HSEsol run on tetragonal cesium gallium selenide (CsGaSe₂) (I-4m2, no. 119) finished: computed least direct gap = 2.10 eV, density = 5.25 g/cm³
r²SCANh run on trigonal strontium magnesium nitride (SrMg₂N₂) (P-3m1, no. 164) finished: computed least direct gap = 3.06 eV, density = 3.83 g/cm³, energy above competing phases = -32 meV/atom
r²SCAN+U run on monoclinic lithium copper iron oxide (LiCuFe₂O₄) (Pm, no. 6) finished: computed least direct gap = 1.58 eV
hybrid DFT (HSE06) run on rhombohedral MgCd(BF₄)F₃ (R-3, no. 148) finished: computed least direct gap = 7.84 eV
hybrid DFT (HSE06) run on tetragonal Ag₂CaSiS₄ (I-42m, no. 121) finished: computed least direct gap = 2.07 eV
r²SCAN+rVV10 run on tetragonal tin fluoride (SnF₄) (I4/mmm, no. 139) finished: computed least direct gap = 4.39 eV
HSEsol run on triclinic Tl₂GeS₃ (P-1, no. 2) finished: computed least direct gap = 2.42 eV, density = 6.04 g/cm³, energy above competing phases = -4 meV/atom; vs lab value: density = 5.95 g/cm³ (triclinic, calculated from measured cell, X-ray)
hybrid DFT (HSE06) run on α-quartz BeF2 (P3121) finished: computed least direct gap = 11.05 eV
hybrid DFT (HSE06) run on Li3SbSe3 (R3c) finished: computed least direct gap = 2.91 eV
hybrid DFT (HSE06) run on monoclinic lutetium copper sulfide (LuCu₅S₄) (P2/m, no. 10) finished: computed least direct gap = 2.30 eV
hybrid DFT (HSE06) run on tetragonal Na₂SrSbH (P4/mbm, no. 127) finished: computed least direct gap = 0.85 eV, density = 3.51 g/cm³, energy above competing phases = 25 meV/atom
hybrid DFT (HSE06) run on orthorhombic magnesium zirconium fluoride (MgZrF₆) (Imm2, no. 44) finished: computed least direct gap = 7.69 eV
DFT (r2SCAN) run on orthorhombic potassium gallium hydride (KGaH₂) (Cmcm, no. 63) finished: computed least direct gap = 1.46 eV
hybrid DFT (HSE06) run on cubic sodium indium antimonide (Na₂InSb) (Fm-3m, no. 225) finished: computed least direct gap = 0.19 eV
hybrid DFT (HSE06) run on cubic barium strontium oxide (BaSr₃O₄) (Pm-3m, no. 221) finished: computed least direct gap = 3.93 eV
r²SCANh run on LiScO2 (I41/amd) finished: computed least direct gap = 5.51 eV, density = 3.46 g/cm³, energy above competing phases = -68 meV/atom